| Compound | Space group | Functional | Remark | Result |
|---|---|---|---|---|
| lithium pyrophosphate (Li$_4$P$_2$O$_7$) | P-1, no. 2 | DFT-r2SCAN | - | density of states effective mass for electrons 0.61 m0; N$_C$ (300 K) 1.2e+19 per cm³; CB1–CB2 separation 1.94 eV; effective mass (holes) 7.7 m0; valence-band density-of-states effective mass 14 m0; N$_V$ (300 K) 1.3e+21 per cm³ |
| Fe$_4$RhPt | F-43m, no. 216 | DFT-r2SCAN | - | wavelength of the reflectance dip 500 nm; reflectance at the dip 54 % |
| Tutton salt Rb$_2$Cr(SO$_4$)$_2$·6H$_2$O | - | r2SCAN+U | - | S 3p PDOS per atom integrated over occupied states 1.2; S 3p-band center vs. VBM (occupied states) -8.75 eV; O 2p PDOS per atom integrated over occupied states 4.9; O 2p-band center vs. VBM (occupied states) -6.04 eV |
| MnRuIrAl | F-43m | DFT-r2SCAN | - | 11 component of the elastic stiffness tensor in Voigt notation 371 GPa; 12 component of the elastic stiffness tensor in Voigt notation 160 GPa; 44 component of the elastic stiffness tensor in Voigt notation 162 GPa |
| TaVCr | Imma, no. 74 | DFT-r2SCAN | - | Ta 5d projected DOS at the Fermi level (states/eV per Ta atom) 0.22; V 3d projected DOS at the Fermi level (states/eV per V atom) 0.49; Cr 3d projected DOS at the Fermi level (states/eV per Cr atom) 0.49 |
| Sc6Co5Al7 | P63/mcm | DFT-r2SCAN | - | density of electronic states at ε$_F$ 0.63 per eV per atom |
| YScPd$_2$Ga$_2$ | P-3m1, no. 164 | DFT-r2SCAN | - | 11 component of the elastic stiffness tensor in Voigt notation 202 GPa; 12 component of the elastic stiffness tensor in Voigt notation 105 GPa; 13 component of the elastic stiffness tensor in Voigt notation 66.4 GPa; 33 component of the elastic stiffness tensor in Voigt notation 107 GPa; 44 component of the elastic stiffness tensor in Voigt notation 31.0 GPa; 14 component of the elastic stiffness tensor in Voigt notation 3.0 GPa |
| Sr3InGaSi2 | Imm2 | DFT-r2SCAN | metallic, and in good metals electrons carry most of the heat | ratio of bulk modulus to shear modulus 1.37; v$_l$ 4.60 km/s; transverse wave speed c$_T$ 2.80 km/s; v$_m$ 3.09 km/s; Debye temperature 301 K; amorphous limit of the lattice thermal conductivity 0.61 W m-1 K-1 |
| La$_3$MgAg | Cmcm, no. 63 | DFT-r2SCAN | - | μ_0M_s 0.039 T; spin polarization at E$_F$ 5 % |
| Na$_4$MnGe$_2$Se$_6$ | C2, no. 5 | DFT-r2SCAN | - | electron effective mass along an axis tilted 6 degrees from [101] 0.58 m0; b-axis electron effective mass 0.61 m0; effective electron mass m*$_e$ (∥ [10−1]) 3.3 m0 |
| CrCoIr$_6$ | P4/mmm, no. 123 | DFT-r2SCAN | - | 11 component of the elastic stiffness tensor in Voigt notation 595 GPa; 12 component of the elastic stiffness tensor in Voigt notation 119 GPa; 13 component of the elastic stiffness tensor in Voigt notation 216 GPa; 33 component of the elastic stiffness tensor in Voigt notation 508 GPa; 44 component of the elastic stiffness tensor in Voigt notation 245 GPa; 66 component of the elastic stiffness tensor in Voigt notation 143 GPa |
| SrYIn$_4$O$_8$ | R3m, no. 160 | DFT-r2SCAN | metallic, and in good metals electrons carry most of the heat | ratio of bulk modulus to shear modulus 3.68; v$_l$ 5.37 km/s; transverse wave speed c$_T$ 2.40 km/s; v$_m$ 2.71 km/s; Debye temperature 326 K; amorphous limit of the lattice thermal conductivity 0.93 W m-1 K-1 |
| La$_4$Ni$_2$InB$_6$ | R-3m, no. 166 | DFT-r2SCAN | - | abs. cross section per particle volume (small sphere in water, 400–700 nm) 12 μm²/μm³; abs. cross section per particle volume (small sphere in water, 700–1350 nm) 4.7 μm²/μm³ |
| FrMnP | P4/nmm, no. 129 | r2SCAN+rVV10 | - | average Bader volume of Fr 41.0 Å^3; average Bader volume of Mn 13.5 Å^3; average Bader volume of P 29.4 Å^3 |
| SrAg10Al2 | Fmmm | DFT-r2SCAN | - | abs. cross section per particle volume (small sphere in water, 400–700 nm) 21 μm²/μm³; abs. cross section per particle volume (small sphere in water, 700–1350 nm) 2.6 μm²/μm³ |
| YHf2Ru3 | P4/mmm | DFT-r2SCAN | - | Re(ε) at 633 nm 1.2; imaginary permittivity ε″ at 633 nm 20 |